- Cl-doped ZnSe (F-43m, 6.25% of Se sites substituted, 1.4×10²¹ cm⁻³), non-SOC calculation, ordered array of neutral impurities, host at its undoped r2SCAN lattice constants: TASK on r2SCAN geometries (remark: not checked against measurements) free-electron count per dopant 1
- OH-terminated α-cristobalite SiO2(101) with 4.9 single Si-OH groups per nm², band of the symmetric C-H stretch of CH2 bonded to C and O (one mode per cell) at the reacting site after the step O-H* + SiMe3(OEt) → O-SiMe2(OEt)* + CH4, 1.6 nm² surface cell: rev-vdW-DF2 (remark: not checked against measurements; the product may have lower forms) I_IR per cell (E ⊥ surface) 29 km/mol
- tin-doped c-SrTiO3 (Pm-3m) (Sn on 6.25% of Ti sites, 1.0×10²¹ Sn atoms per cm³), non-SOC calculation, ordered array of neutral impurities, host at its undoped r2SCAN lattice constants: DFT (r2SCAN) (remark: not checked against measurements; forms that distort the whole host were lower) ΔE_V on doping (host-core aligned) -0.023 eV, spectral weight retained by the valence band edge 100 %, Sn-projected weight of the valence-band edge 0.0 %, doping-induced conduction band edge shift (aligned at the host cores) 0.056 eV, Bloch character retained by the conduction band edge 74 %, Sn-projected weight of the conduction-band edge 0.0 %
- amorphous In-Ga-Zn oxide (In:Ga:Zn = 2:1:3), In atom (bonded to 5 O; 3.74 Å from the defect) at interstitial H (charge +1; as a hydroxyl; nearest metals Zn at 2.2 Å, Zn at 2.4 Å, Zn at 2.4 Å, Zn at 2.5 Å and Zn at 3.2 Å): LAK on r2SCAN geometries (remark: such values missed their lab check, which had only other elements; a learned potential made the glass; includes a lasting rearrangement of the glass) C_Q (e²qQ/h) of ¹¹⁵In 212 MHz
- an O vacancy with 2 N in place of 2 O beside it near the interface of amorphous SiO2 on amorphous InGaZnO4 (model 2), 0.5 Å into the amorphous InGaZnO4 from interface 2: HISS (remark: one site in one model; involves a charge at which two N have bonded as N2 or its anion; the defect moves or rebonds away from this site; a nearby site is lower; a lower state of another sort isn't counted; includes a wider rearrangement of the stack; an unsure charge correction; the same calculation in HSE06 missed its lab check) E_t − E_v (+5/+3), a-InGaZnO4 1.96 eV
- aqueous cleavage of the Si-As bond of SiH2(OH)-AsH2 (a cluster model of arsenic-doped silicon) by acid hydrolysis with H3O⁺, 3 added explicit waters, c(etchant) = 1 mol/L, along the associative path: ωB97M-V/C-PCM//B3LYP-D4 (remark: this method missed its lab check; the vibrations don't confirm a saddle; probably too high, as the hydronium must stay beside the bond) Gibbs energy of the third activated complex (breaking of the Si-As bond and transfer of H) minus that of the separated reactants at 25 °C 60.2 kJ/mol
- hexagonal Os in P6_3/mmc, no. 194, migration of the C interstitial, rate-limiting transition state for 3D diffusion, C adjacent to 3 Os: DFT (r2SCAN) (remark: rough, from a coarse k-mesh) Ω_rel 10.6 Å3
- amorphous InGaZnO_x (In/Ga/Zn molar ratio 3/1/2), O atom (bonded to 3 In and 1 Ga; 3.72 Å from the defect) at an O vacancy holding two H (charge +2; as one H on metal and a hydroxyl; the missing O was bonded to 1 In and 2 Zn; nearest metals Zn at 1.9 Å, Zn at 2.0 Å, In at 2.1 Å, In at 3.3 Å and Ga at 3.4 Å): LAK on r2SCAN geometries (remark: such values missed their lab check; a learned potential made the glass) ¹⁷O C_Q 1.53 MHz